| Formula | Space group | Functional | Result |
|---|---|---|---|
| LiLaNpO5 | C2/c | r2SCAN+U | average atomic basin volume of lithium from Bader analysis 3.1 Å^3; average atomic basin volume of lanthanum from Bader analysis 20.2 Å^3; average atomic basin volume of neptunium from Bader analysis 14.0 Å^3; average atomic basin volume of oxygen from Bader analysis 16.1 Å^3 |
| UPdSb2 | P4/nmm | r2SCAN | avg. Bader charge (U) 1.52 e; avg. Bader charge (Pd) -0.57 e; avg. Bader charge (Sb) -0.48 e |
| rhombohedral BaLaIr | R-3m | r2SCAN+rVV10 | CIELAB lightness L* 66; a* 2; CIELAB yellow-blue coordinate b* -3; C* 4 |
| orthorhombic Y3Sc | Pmm2 | r2SCAN | Im ε_inter at ħω = 3 eV 9.6; Im ε_inter at ħω = 5 eV 4.0 |
| Sr2Pd3ZnAs4 | P-4m2 | r2SCAN | distance between the nearest palladium and arsenic atoms 2.53 Å; distance between the nearest zinc and arsenic atoms 2.62 Å; distance between the nearest strontium and arsenic atoms 3.35 Å |
| orthorhombic TlSH | Cmcm | HSE06 | theoretical bandgap energy 1.38 eV |
| cubic CaY7 | Fm-3m | r2SCAN | per-atom electron population of the occupied Y(4d) states 2.1; Y 4d-band center vs. E_F (occupied states) -0.91 eV |
| orthorhombic ZrPTe | Immm | r2SCAN | ω_p 0.89 eV; Fermi-surface rms average of v_F 3.36 ×10⁵ m/s; ρλ 221 ×10⁻¹⁶ Ω m²; lowest Drude plasma frequency 0.84 eV; largest intraband plasma frequency 0.98 eV; resistivity × MFP along the best axis 198 ×10⁻¹⁶ Ω m² |